Ti2N (P4_2/mnm, no. 136), manganese-for-titanium substitution (Mn_Ti) by DFT (r2SCAN) -> local magnetic moment on Mn 3.08 μB, relaxation volume ΔV_rel -2.0 Å^3, d_min(Mn-N) 2.02 Å
CuAl2 (I4/mcm, no. 140), manganese-for-copper substitution (Mn_Cu) by optB86b-vdW on r2SCAN geometries -> local magnetic moment on Mn 1.80 μB
Cu (Fm-3m, no. 225), manganese impurity atom on the (111) facet, Mn substituting for an edge Cu atom of the close-packed B-type step (triangular microfacet) on unreconstructed vicinal (332), terrace width 11.7 Å, one Mn per 7.6 Å of step by RPBE on rescaled PBEsol geometries -> local magnetic moment on Mn 4.1 μB
Ta2N (P-31m, no. 162), vacancy-assisted manganese migration, Ta-site substitutional–vacancy pair, vacancy also on the Ta site by PBEsol on r2SCAN geometries -> Mn magnetic moment in the lowest-energy configuration 2.44 μB